First-principles data

At the r2SCAN+rVV10 level, Ag2GeTe3 (Imm2) shows a modulus of rigidity (G) of 12 GPa and a Young's modulus of elasticity of 34 GPa.

At the r2SCAN+U level, Sr$_2$Cu$_3$O$_5$ (Cmmm, orthorhombic) shows a modulus of rigidity (G) of 57 GPa and a Young's modulus of elasticity of 148 GPa.

According to r2SCAN, Zr$_6$CN$_5$ (C2/m, monoclinic) has a modulus of rigidity (G) of 164 GPa and a Young's modulus of elasticity of 405 GPa.

According to r2SCAN, BaCdOTe (P63mc) has a modulus of rigidity (G) of 19 GPa and a Young's modulus of elasticity of 51 GPa.